DFT results

P (P2/m), -0.5% uniaxial strain along [010]; HSE06+D3(BJ); computed band gap: 0.0 eV [lab value: unstrained P (bulk phosphorene (black phosphorus)): band gap 0.3 eV (298 K, bulk)]
BiSb3Si2O10 (P1); PBEsol; heat of formation: -1.9 eV per atom
CuAgIn₄Sn₄ (Amm2, No. 38); vdW-DF (remark: doubtful: the cell and its end members may not have kept one structure); E_mix (ref. AgIn₂Sn₂ and CuIn₂Sn₂, both Fmm2): 8.323 meV atom⁻¹
ZrScRh₁₀ (C2/m, No. 12); HISS; average volume per atom: 14 Å3/atom